HfCu4Au in F-43m by r2SCAN meta-GGA → shear modulus 78.2 GPa, elastic modulus 204 GPa, transverse contraction ratio 0.30, ρ<sub>calc</sub> 12.8 g/cc, bulk modulus under hydrostatic loading 174 GPa, universal anisotropic index 0.03
SrHg2O2Cl2 in P21/c by r2SCAN meta-GGA → shear modulus 19.0 GPa, elastic modulus 50.1 GPa, transverse contraction ratio 0.32, ρ<sub>calc</sub> 6.80 g/cc, bulk modulus under hydrostatic loading 45.2 GPa, universal anisotropic index 0.23
Cr<sub>5</sub>Ga in #65 by r2SCAN meta-GGA → shear modulus 114 GPa, elastic modulus 255 GPa, transverse contraction ratio 0.12, ρ<sub>calc</sub> 6.84 g/cc, bulk modulus under hydrostatic loading 111 GPa, universal anisotropic index 0.11
Mg(VO)<sub>2</sub>(PO<sub>4</sub>)<sub>2</sub> in #12 by r2SCAN+U → shear modulus 52.2 GPa, elastic modulus 136 GPa, transverse contraction ratio 0.30, ρ<sub>calc</sub> 3.30 g/cc, bulk modulus under hydrostatic loading 112 GPa, universal anisotropic index 2.0
SnGeTeSe in #160 by r2SCAN+rVV10 → shear modulus 11.7 GPa, elastic modulus 30.0 GPa, transverse contraction ratio 0.29, ρ<sub>calc</sub> 5.49 g/cc, bulk modulus under hydrostatic loading 19.8 GPa, universal anisotropic index 2.4
Cu<sub>3</sub>(TeO<sub>3</sub>)Cl<sub>3</sub> in #2 by r2SCAN meta-GGA → shear modulus 17.0 GPa, elastic modulus 44.0 GPa, transverse contraction ratio 0.30, ρ<sub>calc</sub> 4.45 g/cc, bulk modulus under hydrostatic loading 31.6 GPa, universal anisotropic index 1.9
Bi<sub>2</sub>GeS<sub>4</sub> in #166 by r2SCAN+rVV10 → shear modulus 25.0 GPa, elastic modulus 61.9 GPa, transverse contraction ratio 0.24, ρ<sub>calc</sub> 6.05 g/cc, bulk modulus under hydrostatic loading 36.3 GPa, universal anisotropic index 1.4
CaCu<sub>2</sub>In<sub>2</sub> in #12 by r2SCAN meta-GGA → shear modulus 18.7 GPa, elastic modulus 51.0 GPa, transverse contraction ratio 0.36, ρ<sub>calc</sub> 6.23 g/cc, bulk modulus under hydrostatic loading 60.6 GPa, universal anisotropic index 3.4
Co<sub>2</sub>V<sub>2</sub>O<sub>5</sub>(SeO<sub>3</sub>)<sub>2</sub> in #11 by r2SCAN+U → shear modulus 37.7 GPa, elastic modulus 94.3 GPa, transverse contraction ratio 0.25, ρ<sub>calc</sub> 4.14 g/cc, bulk modulus under hydrostatic loading 59.9 GPa, universal anisotropic index 0.50
Ba2MnInS5 in Cmc21 by r2SCAN+rVV10 → shear modulus 15.5 GPa, elastic modulus 41.7 GPa, transverse contraction ratio 0.35, ρ<sub>calc</sub> 4.46 g/cc, bulk modulus under hydrostatic loading 44.3 GPa, universal anisotropic index 2.0
BaMg<sub>2</sub>ZnGe in #107 by r2SCAN meta-GGA → shear modulus 32.9 GPa, elastic modulus 78.8 GPa, transverse contraction ratio 0.20, ρ<sub>calc</sub> 4.27 g/cc, bulk modulus under hydrostatic loading 43.5 GPa, universal anisotropic index 0.17
MgRhGe in Pnma by r2SCAN meta-GGA → shear modulus 44.7 GPa, elastic modulus 120 GPa, transverse contraction ratio 0.34, ρ<sub>calc</sub> 6.81 g/cc, bulk modulus under hydrostatic loading 123 GPa, universal anisotropic index 0.35
MgHf<sub>2</sub>Pt<sub>9</sub> in #123 by r2SCAN meta-GGA → shear modulus 103 GPa, elastic modulus 269 GPa, transverse contraction ratio 0.31, ρ<sub>calc</sub> 18.8 g/cc, bulk modulus under hydrostatic loading 233 GPa, universal anisotropic index 0.29
Mg<sub>3</sub>Cu<sub>2</sub>Zn<sub>2</sub>P<sub>4</sub> in #164 by r2SCAN meta-GGA → shear modulus 34.8 GPa, elastic modulus 92.1 GPa, transverse contraction ratio 0.32, ρ<sub>calc</sub> 4.22 g/cc, bulk modulus under hydrostatic loading 83.7 GPa, universal anisotropic index 1.3
SrBi<sub>5</sub>O<sub>9</sub> in #1 by r2SCAN+rVV10 → shear modulus 26.1 GPa, elastic modulus 68.4 GPa, transverse contraction ratio 0.31, ρ<sub>calc</sub> 8.24 g/cc, bulk modulus under hydrostatic loading 58.9 GPa, universal anisotropic index 0.89
Ca<sub>6</sub>In<sub>5</sub>Ga in #65 by r2SCAN meta-GGA → shear modulus 23.8 GPa, elastic modulus 59.2 GPa, transverse contraction ratio 0.24, ρ<sub>calc</sub> 4.43 g/cc, bulk modulus under hydrostatic loading 38.6 GPa, universal anisotropic index 2.6
Ge<sub>3</sub>P<sub>4</sub> in #215 by r2SCAN meta-GGA → shear modulus 48.4 GPa, elastic modulus 116 GPa, transverse contraction ratio 0.20, ρ<sub>calc</sub> 3.98 g/cc, bulk modulus under hydrostatic loading 63.9 GPa, universal anisotropic index 0.27
Ti<sub>8</sub>CuAg<sub>3</sub> in #123 by r2SCAN meta-GGA → shear modulus 52.5 GPa, elastic modulus 138 GPa, transverse contraction ratio 0.31, ρ<sub>calc</sub> 6.42 g/cc, bulk modulus under hydrostatic loading 124 GPa, universal anisotropic index 1.8
Ti8CN4 in R-3m by r2SCAN meta-GGA → shear modulus 109 GPa, elastic modulus 279 GPa, transverse contraction ratio 0.27, ρ<sub>calc</sub> 4.94 g/cc, bulk modulus under hydrostatic loading 206 GPa, universal anisotropic index 0.48
ordered CaSn<sub>0.5</sub>Ge<sub>0.5</sub> in #11 by r2SCAN meta-GGA → shear modulus 31.2 GPa, elastic modulus 76.4 GPa, transverse contraction ratio 0.22, ρ<sub>calc</sub> 4.10 g/cc, bulk modulus under hydrostatic loading 45.9 GPa, universal anisotropic index 0.20
LaZn<sub>2</sub>GaAl in #44 by r2SCAN meta-GGA → shear modulus 53.0 GPa, elastic modulus 130 GPa, transverse contraction ratio 0.23, ρ<sub>calc</sub> 6.20 g/cc, bulk modulus under hydrostatic loading 80.1 GPa, universal anisotropic index 0.51
CaLaPd2Cu2 in P-3m1 by r2SCAN meta-GGA → shear modulus 23.7 GPa, elastic modulus 63.9 GPa, transverse contraction ratio 0.35, ρ<sub>calc</sub> 6.89 g/cc, bulk modulus under hydrostatic loading 65.3 GPa, universal anisotropic index 0.47
PrCoC<sub>2</sub> in #9 by r2SCAN meta-GGA → shear modulus 85.8 GPa, elastic modulus 219 GPa, transverse contraction ratio 0.28, ρ<sub>calc</sub> 7.06 g/cc, bulk modulus under hydrostatic loading 164 GPa, universal anisotropic index 0.21
SrLaIr2Ga2 in P-3m1 by r2SCAN meta-GGA → shear modulus 14.3 GPa, elastic modulus 40.7 GPa, transverse contraction ratio 0.42, ρ<sub>calc</sub> 9.03 g/cc, bulk modulus under hydrostatic loading 75.3 GPa, universal anisotropic index 4.3
Ba<sub>6</sub>BiSb<sub>2</sub>As in #14 by r2SCAN+rVV10 → shear modulus 8.0 GPa, elastic modulus 21.7 GPa, transverse contraction ratio 0.35, ρ<sub>calc</sub> 4.87 g/cc, bulk modulus under hydrostatic loading 22.9 GPa, universal anisotropic index 1.7
K<sub>2</sub>Sr<sub>3</sub>Br<sub>8</sub> in #12 by r2SCAN+rVV10 → shear modulus 4.3 GPa, elastic modulus 11.9 GPa, transverse contraction ratio 0.36, ρ<sub>calc</sub> 3.16 g/cc, bulk modulus under hydrostatic loading 14.6 GPa, universal anisotropic index 0.85
EuRh<sub>2</sub> in #227 by r2SCAN meta-GGA → shear modulus 47.6 GPa, elastic modulus 128 GPa, transverse contraction ratio 0.34, ρ<sub>calc</sub> 10.9 g/cc, bulk modulus under hydrostatic loading 137 GPa, universal anisotropic index 0.19
Cs<sub>2</sub>GeCl<sub>5</sub>F in #107 by r2SCAN+rVV10 → shear modulus 8.2 GPa, elastic modulus 20.8 GPa, transverse contraction ratio 0.27, ρ<sub>calc</sub> 3.50 g/cc, bulk modulus under hydrostatic loading 15.0 GPa, universal anisotropic index 0.42
C<sub>6</sub>H<sub>6</sub>CuN<sub>2</sub>O<sub>4</sub> in #15 by r2SCAN+rVV10 → shear modulus 11.3 GPa, elastic modulus 29.6 GPa, transverse contraction ratio 0.32, ρ<sub>calc</sub> 2.11 g/cc, bulk modulus under hydrostatic loading 23.3 GPa, universal anisotropic index 3.2
Ca<sub>5</sub>MgCu<sub>2</sub> in #71 by r2SCAN meta-GGA → shear modulus 10.4 GPa, elastic modulus 27.4 GPa, transverse contraction ratio 0.32, ρ<sub>calc</sub> 2.35 g/cc, bulk modulus under hydrostatic loading 25.0 GPa, universal anisotropic index 1.2
YBiTe<sub>3</sub> in #160 by r2SCAN+rVV10 → shear modulus 19.5 GPa, elastic modulus 48.2 GPa, transverse contraction ratio 0.23, ρ<sub>calc</sub> 6.55 g/cc, bulk modulus under hydrostatic loading 29.3 GPa, universal anisotropic index 0.84; vs lab value: YBiTe3 (Bi2Te2S type, R-3m): density 6.78 g/cm³ (directly measured density)
C<sub>4</sub>H<sub>6</sub>FeO<sub>6</sub> in #19 by r2SCAN+U+rVV10 → shear modulus 14.8 GPa, elastic modulus 39.0 GPa, transverse contraction ratio 0.32, ρ<sub>calc</sub> 2.22 g/cc, bulk modulus under hydrostatic loading 35.2 GPa, universal anisotropic index 0.69